Calculated properties

* L21 AlFe2Nb, biaxial ε_∥ = +2%, (110) plane: DFT-HSE06 calculated smallest direct gap 0.869 eV, energy relative to the unstrained cell 15.10 meV/atom, mean in-plane stress, positive in tension 9.519 GPa